DFT results

At the DFT (r2SCAN) level, the Σ11 (110) twist grain boundary in bcc W (remark: this method missed its lab check) shows a γGB of 1.447 J/m2 and an excess volume divided by interface area, δV of 0.13 Å.
According to RPBE, symmetric [12̄10] tilt GB on the (202̄3) plane in hcp Ru (remark: the same calculation in r2SCAN missed its lab check) has a γGB of 1.607 J/m2.